{"formula": "ScInS2", "sg": "R-3m", "xc": "SCAN0", "theoretical maximum bandgap in the neighbourhood of the Fermi energy [eV]": 1.682, "theoretical occupied-unoccupied gap [eV]": 1.682}